Si2Se3 (R-3c)
functional: r²SCAN+rVV10
enthalpy of formation: -0.43 eV/atom

Ba2CuSbO6 (Fm-3m)
functional: r²SCAN+U
K_0: 133 GPa

CoMgS2 (I-42d)
functional: r2SCAN
cell volume per atom: 20.4 Å^3/atom

Nb2MnB4 (Immm)
functional: r2SCAN
shear modulus: 169 GPa
E-modulus: 408 GPa

CeHSe (I41md)
functional: r2SCAN
remark: not an altermagnet
degree of spin polarisation of a current flowing in the best direction: 0.00 %
maximal altermagnetic spin-splitting energy: 0.00 eV
mean altermagnetic band splitting: 0.000 eV

Bi3O4 (C2/c)
functional: r²SCAN+rVV10
enthalpy of formation: -1.23 eV/atom

NiMgLi2O4 (I4/mmm)
functional: r2SCAN
K_0: 145 GPa

TiScN2 (P4/mmm)
functional: r2SCAN
enthalpy of formation: -2.03 eV/atom

CuOHBr (P-1)
functional: r²SCAN+rVV10
enthalpy of formation: -0.74 eV/atom

W2Y2O7 (Imma)
functional: r²SCAN+U
ρ: 7.96 g/cm3
E_hull (compound itself excluded from the hull): 56 meV atom⁻¹

BaCuFeO3 (P2/c)
functional: r²SCAN+U
magnetization M: 0.00 μ_B/atom

Sn2Fe4NbTi (103) (P4/mmm)
functional: r2SCAN
surface energy per unit area: 1.69 J/m2

OsAlCa2O6 (110) (P21/c)
functional: r2SCAN
surface energy per unit area: 1.58 J/m2

RuCr2S5 (P63/mmc)
functional: r²SCAN+rVV10
theoretical band gap E_g: 0.00 eV

SnInMnCu3O6 (C2)
functional: r²SCAN+U
shear modulus: 39 GPa
E-modulus: 107 GPa

AgAuF5 (C2)
functional: HSE06
theoretical minimum vertical gap between the valence and conduction bands: 2.75 eV

Cs2Cm2O5 (Imma)
functional: r2SCAN
ρ: 7.82 g/cm3
E_hull (compound itself excluded from the hull): 87 meV atom⁻¹
cohesion energy: 4.95 eV/atom
DOS(E_F): 0.13 per eV per atom

RuRhBiO6 (Pmn21)
functional: r²SCAN+rVV10
enthalpy of formation: -1.12 eV/atom

Pt3CaP2F2 (P63/mmc)
functional: r2SCAN
theoretical band gap E_g: 0.00 eV

Ru3Te5 (Cmc21)
functional: r²SCAN+rVV10
ρ: 8.78 g/cm3
E_hull (compound itself excluded from the hull): 51 meV atom⁻¹
cohesion energy: 4.41 eV/atom
DOS(E_F): 0.12 per eV per atom

MoV (010) (Imma)
functional: r2SCAN
vacuum work function: 4.63 eV

Ga2CuCo3Ti2 (P42/mcm)
functional: PBEsol
enthalpy of formation: -0.47 eV/atom

half-Heusler NiZrSi
functional: HSE06
theoretical minimum vertical gap between the valence and conduction bands: 1.37 eV

Au2AgGa (Pmma)
functional: PBEsol
ρ: 13.92 g/cm3
DOS(E_F): 0.27 per eV per atom